Computed values

1. Mg$_{6}$ZnAl (Cmmm), Cmmm ordering: MACE-MPA-0 (machine-learned potential) v$_{t}$ (polycrystal) 2.936 km s⁻¹, elastic Debye temperature θ$_{D}$ 355.6 K
2. MgMnSi (P4/nmm): r²SCAN v$_{t}$ (polycrystal) 3.891 km s⁻¹, elastic Debye temperature θ$_{D}$ 510.0 K